Calculated properties

Formula  Case  Functional  Remark  Result
Co(0001) (clean surface)  surface Co atom (bonded to 9 Co, and to C and Ga of the adsorbate; 0.2 Å above the adsorbate-free surface's top heavy atom) beside intact adsorbed GaMe3, surface concentration Γ = 1.19 nm⁻²  r2SCAN ΔSCF on r2SCAN+rVV10 geometries  its lab check passed, but had no case like this; at best metastable, as a reacted form is lower; about the mean of a spin-split line  Co 2p3/2 binding energy shift relative to the substrate peak -0.13 eV; initial-state part of BE(Co 2p3/2) − BE(substrate Co 2p3/2) -0.21 eV; Co 2p3/2 XPS shift due to final-state effects, measured from the substrate's own peak 0.08 eV
CoSi2(111) without adsorbates, its outer trilayer consisting of one Co plane between two Si planes  surface Co atom (bonded to 7 Si, and to Ru of the adsorbate; 0.7 Å below the adsorbate-free surface's top heavy atom) beside intact adsorbed RuO4, surface concentration Γ = 0.91 nm⁻²  PBEsol ΔSCF on r2SCAN+rVV10 geometries  its lab check passed, but had no case like this; partly dissociated, with a bond stretched by over 18%; may be in another magnetic state; at best metastable, as a reacted form is lower; a bond of the surface opens  Co 2p3/2 binding energy shift relative to the substrate peak -0.14 eV
bare RuAl(110)  Co atom (bonded to 4 C and Co, and to Ru and Al of the surface) of intact adsorbed dicobalt hexacarbonyl tert-butylacetylene, coverage 1.00 per nm²  r2SCAN ΔSCF on r2SCAN+rVV10 geometries  not checked against measurements; partly dissociated, with a bond stretched by over 18%; at best metastable, as a reacted form is lower; less sure for a transition metal in a compound  core-level Co 2p3/2 binding-energy shift (relative to Co bonded to 5 C and Co in gaseous CCTBA, after adding the adsorbate-free surface's work function) -3.49 eV; initial-state part of the Co 2p3/2 shift (relative to Co bonded to 5 C and Co in gaseous CCTBA, after adding the adsorbate-free surface's work function) -1.17 eV; final-state (screening) part of the Co 2p3/2 shift (relative to Co bonded to 5 C and Co in gaseous CCTBA, after adding the adsorbate-free surface's work function) -2.32 eV